crystal; case; functional; remark; zero-point vibrational energy correction to the reaction energy, products at infinite separation [eV]
Si0.5Ge0.5(100)-(2×1):H (one H per dimer atom); "etch step (*Si)SiH3 → *SiH + SiH2(g) (SiH2 leaving; once the site has reacted with 2 H2), at the Si that loses its 1.48 Å and 2.35 Å bonds, starting from H at 1.48, 1.49, 1.49 Å and Si at 2.35 Å, 1.22 nm² surface cell"; r2SCAN+rVV10; "may include the relief of strain in an etched pit; one random arrangement of the alloy"; -0.17